DFT results

[RPBE] GB diffusion of Ru in the Σ5 (310)[001] symmetric tilt GB of fcc Ir (remark: the same calculation in r2SCAN missed its lab check; not relaxed in its magnetic state): change in diffusion activation energy from bulk to boundary (direction of lowest activation energy) = -2.12 eV, activation enthalpy of s·δ·Dgb relative to volume diffusion, lowest-energy direction = -2.18 eV